Ga4Se3S (Cm), free-standing 2D crystal, 4 layers thick; PBEsol+D3 (remark: doubtful); ionisation energy: 5.17 eV
CdHg2Te3 (010) (Imm2), 6.9 Å thin film; HSE06+D3(BJ); ionisation energy: 5.55 eV
NaLiSe (110) (F-43m), 4.6 Å thin film; HSE06@PBE (remark: doubtful: the cells may differ in a second way, such as a distortion that only some of them made, so their differences needn't come from the stated change); ionisation energy: 4.94 eV
Sr2PdO3 (Immm), (100) surface, 3.6 Å film; HSE06@PBE; ionisation energy: 2.96 eV